Calculated properties

L12 Pt3Cd(111) slab
functional: r2SCAN
surface energy: 1.36 J/m2

tetragonal titanium tin oxide (TiSn4O6) (P-421c)
functional: PBEsol
shear modulus: 13 GPa
Young's modulus: 35 GPa

Ti2GaC MAX phase
functional: r2SCAN
density: 5.41 g/cm³
energy above competing phases: -18 meV/atom
cohesive energy: 5.80 eV/atom
states at Fermi level: 0.31 per eV per atom

trigonal Ba2Bi3SbO12 (P-31m)
functional: HSE06
calculated band gap with spin-orbit coupling: 3.02 eV

monoclinic KLi2AgP2O7(001) slab (P21)
functional: r²SCAN+rVV10
remark: about 0.5 eV less on a face of like energy
semilocal electron affinity: 1.43 eV
semilocal ionisation energy: 5.08 eV

triclinic scandium molybdenum technetium oxide (Sc17Mo3TcO36) (P1), (001) surface plane
functional: r2SCAN
remark: may be polar
surface energy: 0.85 J/m2

Lu4Ta12O35S (Cm)
functional: HSE06
volume: 12.3 Å³/atom

CuBS2 (Pna21)
functional: r2SCAN
volume: 14.1 Å³/atom

orthorhombic calcium orthostannate (Pnma)
functional: r2SCAN
formation energy: -2.61 eV/atom

monoclinic Li2In2W3TeO16 (P2)
functional: r2SCAN
bulk modulus: 120 GPa

tetragonal BaSnTeSe (P4/nmm)
functional: the study of doping limits (r²SCAN, against HSE06's band edges)
p-type doping limit above the valence-band top: -0.36 eV
n-type doping limit below the conduction-band bottom: 0.45 eV

cubic barium platinum oxide (BaPt3O4) (Pm-3n)
functional: r2SCAN
mean surface energy of the equilibrium shape: 0.79 J/m²
flatness of the equilibrium shape: 1
elongation of the equilibrium shape: 1
sphericity of the equilibrium shape: 0.96
formation energy of a 5 nm particle: -0.988 eV per atom

tetragonal calcium osmium oxide (Ca15OsO16) (P4/mmm)
functional: r2SCAN
net magnetic moment: 0.00 μB/atom

half-Heusler MgAuSn (F-43m), (111) surface
functional: r2SCAN
surface energy: 0.85 J/m2

AgBi2Te4 (P-3m1)
functional: r²SCAN+rVV10
density: 7.54 g/cm³
energy above competing phases: 41 meV/atom
cohesive energy: 2.78 eV/atom
states at Fermi level: 0.38 per eV per atom

orthorhombic intermetallic PdPtCdBi(111) slab (Cmcm)
functional: r2SCAN
remark: perhaps lowered by a distortion
surface energy: 0.87 J/m2

monoclinic MnAl7Nb7WO32 (Pm)
functional: r2SCAN
shear modulus: 75 GPa
Young's modulus: 199 GPa

monoclinic TlBa6Lu2Ta3O18(11-6) slab (C2/m)
functional: r2SCAN
surface energy: 1.24 J/m2

ReOsPt2Ag2 (P2/m), (001) surface, sites: 2
functional: RPA, on RPBE's structures
adsorption energy of CO in the RPA: -0.08 eV

orthorhombic holmium gallium oxide (HoGaO3) (Pnma)
functional: r2SCAN
formation energy: -3.04 eV/atom

rhombohedral Ba16Hf15TeO48 (R3m)
functional: r2SCAN
net magnetic moment: 0.00 μB/atom

monoclinic calcium tungsten oxide (Ca4WO7) (P21), (001) surface plane
functional: r2SCAN
ionization energy: 4.75 eV

orthorhombic ordered W0.5Mo0.5S2 (Pnma)
functional: rev-vdW-DF2
density: 6.28 g/cm³
energy above competing phases: -2 meV/atom

In9AlSb2As8 (P-4)
functional: HSE06
calculated band gap: 0.60 eV